Calculated properties

Q: What does RPBE give for the tetragonal Rh2Ru(1 0 3) surface (space group I4/mmm)?
A: The adsorption energy of intact H2O (RPBE) is -0.20 eV.

Task: estimate the RPBE result for the tetragonal Ni12Fe3Ge(0 0 1) surface (space group P4/mmm).
Answer: adsorption energy of intact H2O (RPBE) -0.12 eV

Q: What does RPBE give for the hexagonal Ga3Ti5Mg(10-10) surface (space group P6_3/mcm)?
A: The adsorption energy of intact H2O (RPBE) is -0.54 eV.